Within r²SCAN, calcium substituting for titanium (Ca_Ti) in titanium diboride (P6/mmm) is found to have a Bader charge on Ca of 1.13 e, a local magnetic moment on Ca of 0 Bohr magnetons, a trace of the relaxation volume tensor of 7.9 Å3, a minimum Ca-B distance of 2.43 Å and a minimum Ca-Ti distance of 3.03 Å.